Calculated properties

HgCoC2O6 in R-3 | r²SCAN+U | distance to the next valence band of its spin: 0.05 eV
CrSc2Cs3Se6 in C2/m | r²SCAN+rVV10 | magnetisation: 0.10 T
Ag3Pd3Te8 in R-3m | r²SCAN+rVV10 | reflectance (450 nm): 50 % | reflectance (550 nm): 51 % | reflectance (633 nm): 51 % | reflectance (650 nm): 52 %
MnKO4 in Pnma | DFT-r2SCAN | gap slope with pressure: -41.7 meV/GPa | calculated gap slope with log volume: 0.86 eV | calculated least direct gap slope with log volume: 0.92 eV | hydrostatic bulk modulus: 20.7 GPa
CdCuAg2Cl6 in P1 | DFT-r2SCAN | distance to the next valence band of its spin: 0.01 eV
Rh9Sr2B6 in P6/mmm | DFT-r2SCAN | states at the Fermi level: 0.22 per eV per atom
YPt2Al2 in P4/nmm | DFT-r2SCAN | states at the Fermi level per eV per atom of its element (Y 4d): 0.96 | states at the Fermi level per eV per atom of its element (Pt 5d): 0.25 | states at the Fermi level per eV per atom of its element (Al 3p): 0.58
RbAsO2 in Pbcm | DFT-r2SCAN | distance to the next valence band: 0.00 eV
Mn2CeRaO5 in P4/mmm | r²SCAN+U | colour CIELAB (L*): 42 | colour CIELAB (a*): -2 | colour CIELAB (b*): -5 | colour CIELAB (C*): 5
PbTl3Cs3I8 in R-3m | r²SCAN+rVV10 | electrons per atom (filled shells, Cs 5p): 6.0 | band centre from the valence band top (filled shells, Cs 5p): -7.51 eV | electrons per atom (filled shells, Tl 6s): 2.0 | band centre from the valence band top (filled shells, Tl 6s): -3.62 eV | electrons per atom (filled shells, Tl 6p): 0.9 | electrons per atom (filled shells, Pb 6s): 2.0
SnCs2As2O6 in P-3m1 | r²SCAN with spin–orbit coupling | valence spin splitting: 0.00 meV | valence spin splitting coefficient α: 0.00 eV Å | conduction spin splitting: 0.00 meV | conduction spin splitting coefficient α: 0.00 eV Å
Fe2YO4 in C2/m | r²SCAN+U | shear modulus: 61.6 GPa | Young's modulus: 164 GPa | Poisson ratio: 0.33 | density: 4.97 g/cm³ | hydrostatic bulk modulus: 159 GPa | universal anisotropy index: 0.23
NaCu3MnS4 in P-43m | DFT-r2SCAN | calculated whole band gap of the insulating spin: 1.97 eV
CdK6O4 in P63mc | DFT-r2SCAN | shear modulus: 17.3 GPa | Young's modulus: 45.1 GPa | Poisson ratio: 0.31 | density: 3.18 g/cm³ | hydrostatic bulk modulus: 38.8 GPa | universal anisotropy index: 0.04
Sn2AuCa2 in C2/m | DFT-r2SCAN | interband ε2 (3 eV): 14 | interband ε2 (5 eV): 5.9
FrNaS in P4/nmm | r²SCAN+rVV10 | hole mass (in the ab plane): 1.8 m_e | hole mass (along c): 4.1 m_e
Na2CeCO7P in P21/m | r²SCAN+U | other spins edge below the valence band top: 1.91 eV | other spins edge above the conduction band bottom: 0.72 eV
SnRb2H4 in P21/m | DFT-r2SCAN | electrons per atom (filled shells, Rb 4p): 6.0 | band centre from the valence band top (filled shells, Rb 4p): -10.90 eV | electrons per atom (filled shells, Sn 5s): 1.5 | band centre from the valence band top (filled shells, Sn 5s): -6.26 eV | electrons per atom (filled shells, Sn 5p): 2.7 | band centre from the valence band top (filled shells, Sn 5p): -2.38 eV
CrW in Imma | DFT-r2SCAN | bulk modulus: 229 GPa
Ga2CdI2Br2 in C2/m | r²SCAN+rVV10 | energy above hull: 91 meV/atom | cohesive energy: 2.47 eV/atom | density: 4.87 g/cm³ | formation energy with spin-orbit coupling: -0.566 eV/atom
CuMgAs in Pnma | DFT-r2SCAN | electrons per atom (filled shells, Cu 3d): 9.8 | band centre from the valence band top (filled shells, Cu 3d): -3.62 eV | electrons per atom (filled shells, As 4s): 1.8 | band centre from the valence band top (filled shells, As 4s): -11.95 eV | electrons per atom (filled shells, As 4p): 4.7 | band centre from the valence band top (filled shells, As 4p): -4.01 eV
CaPa2F11 in Ibam | DFT-r2SCAN | mean Bader basin volume (Ca): 11.8 Å³ | mean Bader basin volume (Pa): 16.3 Å³ | mean Bader basin volume (F): 16.0 Å³
ScGaB2O6 in R-3 | DFT-r2SCAN | electrons per atom (filled shells, Sc 3d): 1.1 | band centre from the valence band top (filled shells, Sc 3d): -2.97 eV | electrons per atom (filled shells, Ga 4s): 0.5 | band centre from the valence band top (filled shells, Ga 4s): -6.37 eV | electrons per atom (filled shells, Ga 4p): 0.8 | band centre from the valence band top (filled shells, Ga 4p): -4.35 eV
Sn2TeS in Pmc21 | r²SCAN+rVV10 | shear modulus: 18.8 GPa | Young's modulus: 46.5 GPa | Poisson ratio: 0.24 | density: 5.71 g/cm³ | hydrostatic bulk modulus: 27.8 GPa | universal anisotropy index: 1.4